Nb2N in No. 162, Au diffusion via vacancies, at a Nb lattice site with a paired Nb vacancy, rich limits bounded by the pure elements or by spontaneously forming vacancies, no competing compounds included
functional: optB86b-vdW on r²SCAN geometries
remark: the same calculation in r2SCAN missed its lab check; diffusion in real samples may be far faster
diffusion activation energy at the equilibrium vacancy concentration under Nb-rich conditions: 5.93 eV
diffusion activation energy at the equilibrium vacancy concentration under N-rich conditions: 4.36 eV

gas-phase reaction of Ti(CH3)Cl3 with CH3CH(CH3)OH to form Ti(CH3CH(CH3)O)(CH3)Cl2 by proton transfer and HCl elimination
functional: PW6B95-D3(BJ)//ωB97X-D3(BJ)
remark: the same calculation in ωB97M-V missed its lab check on activation energies
H(TS) − H(separated reactants) at 298 K on the singlet (S = 0) surface: 11.0 kJ/mol

corundum (Al2O3), nearest-neighbor Ca_Al–V_O pair, in the q = -1 charge state
functional: DFT (r2SCAN)
remark: the vacancy's electrons may be shared out unevenly
net Bader charge of one oxygen atom located 2.8 Å from the centre of the defect: -1.69 e
net Bader charge of one oxygen atom located 2.9 Å from the centre of the defect: -1.68 e
average Bader charge of 2 O atoms 3.1 Å from the defect center: -1.67 e
average Bader charge of 2 O atoms 3.3 Å from the defect center: -1.71 e
net Bader charge of one aluminum atom located 3.3 Å from the centre of the defect: 2.51 e
net Bader charge of one oxygen atom located 4.9 Å from the centre of the defect: -1.67 e

the gas-phase ion-pair formation e⁻ + Hf(NMe2)3(NSi2H6) → Hf(NMe2)3⁺ + NSi2H6⁻ + e⁻
functional: B2GP-PLYP-D3(BJ)//ωB97X-D3(BJ)
remark: not checked against measurements
thermodynamic energy threshold E_thr at 0 K: 7.57 eV

gaseous Se(tBu)2⁻, doublet, in loosely held pieces, anion of: bis(tert-butyl)selenium
functional: ωB97X-D3(BJ)
remark: the ion is at best metastable
ZPE correction: 6.520 eV

gas-phase oxidative addition Rh(EtCp) + PH3 → RhH(EtCp)(PH2)
functional: ωB97M-V//ωB97X-D3(BJ)
remark: this method missed its lab check on transition metals' reaction enthalpies
ΔH_r(T = 298 K): -167.7 kJ/mol
ΔG_r at 1 bar and 100 °C: -103.5 kJ/mol
ΔG_r at 1 bar and 200 °C: -86.0 kJ/mol
ΔG_r at 1 bar and 300 °C: -68.6 kJ/mol
ΔG_r at 1 bar and 400 °C: -51.5 kJ/mol

the gas-phase ligand exchange Ti(N(CH3)2)2Cl2 + SiH2Cl2 → Ti(N(CH3)2)Cl3 + SiH2ClN(CH3)2
functional: ωB97X-D3(BJ)
change in entropy from reactants to products at 298 K and 1 bar: 2.9 J/(mol K)
ΣZPE(products) − ΣZPE(reactants): 2.1 kJ/mol

InGaZnO4 in P2/m, N on O's site next to interstitial H, with its cations ordered, on the O site with 2 Ga + 2 Zn neighbours at a mean 2.03 Å, net spin 1 μB at charge +3 and 0 μB at charge +2, in a metastable form at charge +2
functional: DD-r²SCAN
remark: one charge is never the lowest (negative U); the pair isn't bound at some charges; such barriers missed their lab check, and real ones can be far lower
classical electron-capture energy barrier from the crossing of the configuration-coordinate curves, initial charge +3: 0.15 eV
Marcus barrier for electron capture in charge state +3: 0.17 eV
hole capture barrier E_b (classical, CCD, initial charge state q = +2): 0.00 eV
hole capture barrier from Marcus theory (initial charge state +2): 0.00 eV

the reaction CH3OH* → CH2OH* + H* on Ru(10-15) precovered with 8.9 O per nm², 1.35 nm² cell
functional: harmonic transition-state theory on optB88-vdW//rev-vdW-DF2
remark: the same calculation in rev-vdW-DF2 missed its lab check on clean surfaces' barriers; the layer rearranges into a higher form than its reference, and a lower one may exist; the search may have missed a lower arrangement of the layer; any barrier to entering the layer is left out
log10 of the reactive sticking coefficient at 300 °C, neglecting site blocking by the layer: -2.8

the reaction Ru(CO)5* → Ru(CO)4* + CO* on Al-terminated RuAl(100) precovered with 6.2 CO per nm², 1.61 nm² cell
functional: harmonic transition-state theory on r²SCAN+rVV10//rev-vdW-DF2
remark: the same calculation in rev-vdW-DF2 missed its lab check on clean surfaces' barriers; any barrier to entering the layer is left out; may be too fast, as any rise to the separated fragments isn't counted
log10 of the reactive sticking coefficient at 300 °C, neglecting site blocking by the layer: 0.0

germanium (100) surface in the 2×1 reconstruction with one hydrogen atom bonded to each dimer atom, surface Ge atom (bonded to H and 2 Ge, and to Mo of the adsorbate; 0.1 Å above the adsorbate-free surface's top heavy atom) beside reacted MoO2Cl2 (inserted into a surface Ge-Ge bond), coverage 0.78 × 10¹⁴ cm⁻²
functional: r²SCAN+rVV10
remark: other products may be lower
r(Ge-H): 1.54 angstrom
d(Ge–Ge): 2.45 angstrom
bond length between surface Ge and adsorbate Mo: 2.64 angstrom

bare Ta(110) surface, ordered monolayer of the thiol C11H24OS (R-SH → RS* + ½ H2, R = 11-hydroxyundecyl), 5.21 molecules/nm², 2 per cell
functional: rev-vdW-DF2
remark: this kind of calculation missed its lab check; such changes were mostly too negative
work function change upon coating: -1.94 eV

α-cristobalite SiO2 (101) with silanol number α_OH = 4.9 nm⁻² (single silanols), O atom (in C2H7O3Si; bonded to 2 O) of the adsorbed product of the step O-SiHMe2* + O3 → O-SiMe2(OOOH)* (earlier: SiH2Me2 binds at O-H and loses H as H2), coverage 0.61 × 10¹⁴ cm⁻²
functional: r²SCAN on r²SCAN+rVV10 geometries
remark: the product may have lower forms; less sure, as electrons probably drifted into a level that the hole pulls down
final-state partial charge on O from Bader analysis, including the charge of the core hole: 0.04 e
core-hole-induced increase in the adsorbate's Bader electron count (overestimates CT): 0.09

HfSiO4 in I41/amd, F on O's site next to Y on Hf's site, in its lowest form at each charge
functional: hybrid DFT (HSE06)
remark: the supercell may bias an open shell's anisotropy; not checked against measurements
sensitivity of the defect formation energy to biaxial tensile strain in the (001) plane, charge state +1, electron chemical potential at the VBM: -198 meV/%
minimum ∂E_form/∂ε over orientations, uniaxial tension along [100] with lateral relaxation, charge state +1, Fermi level at E_v: -133 meV/%
max ∂E_form/∂ε for [100] uniaxial stress, tension positive, maximum taken over orientations, charge state q = +1, ε_F = VBM: -55 meV/%

Si, nearest-neighbor Bi_Si–C_Si pair, total spin moment of 1 μB in the 0 charge state and 0 μB in the -1 charge state
functional: HISS
remark: such values missed their lab check
emission FWHM at 0 K for hole capture in charge state -1: 0.17 eV

shorted FeCAP made of (001)-oriented Pca21 Hf0.5Zr0.5O2 and Mo(110) electrodes, 8 cation planes thick, ordered alloy, bcc Mo strained to fit the film, single domain, polarization counted from cubic fluorite, with Sn in place of all the outermost cations at its top interface, at the top electrode
functional: r²SCAN+rVV10
remark: this method missed its lab check; an interface reacted; includes any change in the interface's bonding
electron barrier change ΔΦ_n upon polarization switching (away from the electrode minus toward it): 0.70 eV
effective screening length λ_eff: 0.063 angstrom